DFT results

Q: What does r2SCAN give for a Ga3B2NP4(11-20) slab in R3m, rhombohedral (6.9 Å film)?
A: The mean NN distance is 1.968 angstrom, the film thickness (nucleus to nucleus) is 6.239 angstrom and the shortest interatomic distance is 1.867 angstrom.

Task: estimate the r2SCAN result for a NbTi5C6(010) slab in C2/m, monoclinic (9.2 Å film).
Answer: mean NN distance 2.078 angstrom, film thickness (nucleus to nucleus) 7.630 angstrom and shortest interatomic distance 2.025 angstrom

Task: estimate the r2SCAN result for a ZrRuNiIn(110) slab in F-43m, cubic (4.5 Å film).
Answer: mean NN distance 2.520 angstrom, film thickness (nucleus to nucleus) 2.722 angstrom and shortest interatomic distance 2.434 angstrom

Q: What does PBEsol give for a (100) film of Mo2CoB2 (about 11 Å thick, with Rh for the outermost Co)?
A: The mean NN distance is 2.064 angstrom, the thickness between the outermost atoms is 9.749 angstrom and the nearest-neighbour separation between a substitutional atom and the host film is 2.140 angstrom.

Task: estimate the r2SCAN result for a Hf3Se(010) slab in Cmcm, orthorhombic (10.2 Å film).
Answer: mean NN distance 2.766 angstrom, film thickness (nucleus to nucleus) 8.659 angstrom and shortest interatomic distance 2.697 angstrom

Task: estimate the r2SCAN+D3(BJ) result for a 2D form of NbMoS2Se2 in Cm, monoclinic (2 layers).
Answer: mean NN distance 2.461 angstrom, thickness between the outermost atoms 9.392 angstrom and average interlayer spacing 6.168 angstrom

Task: estimate the r2SCAN result for the (100) surface of Nb3N in Pnma (5.5 Å film).
Answer: mean NN distance 2.104 angstrom, film thickness (nucleus to nucleus) 4.035 angstrom and shortest interatomic distance 2.066 angstrom

Task: estimate the HSE06 result for an In4P3As(11-20) slab in P3m1, trigonal (6.3 Å film).
Answer: mean NN distance 2.538 angstrom, film thickness (nucleus to nucleus) 4.809 angstrom and shortest interatomic distance 2.493 angstrom

Task: estimate the PBEsol result for a thin (10-10)-oriented layer of YbZnPb (about 8 Å thick, with Hg for the outermost Zn).
Answer: mean NN distance 2.981 angstrom, thickness between the outermost atoms 7.382 angstrom and nearest-neighbour separation between a substitutional atom and the host film 3.120 angstrom

Task: estimate the PBEsol result for the (10-11) surface of SrRu2O6 in P63/mcm (4.1 Å film).
Answer: mean NN distance 1.863 angstrom, film thickness (nucleus to nucleus) 3.707 angstrom and shortest interatomic distance 1.735 angstrom

Task: estimate the r2SCAN result for an Ag3O4(010) slab in P21/c, monoclinic (13.8 Å film).
Answer: mean NN distance 2.022 angstrom, film thickness (nucleus to nucleus) 12.43 angstrom and shortest interatomic distance 1.989 angstrom

Task: estimate the HSE06 result for a SnO(010) slab in P212121, orthorhombic (10.9 Å film).
Answer: mean NN distance 2.042 angstrom, film thickness (nucleus to nucleus) 10.15 angstrom and shortest interatomic distance 1.972 angstrom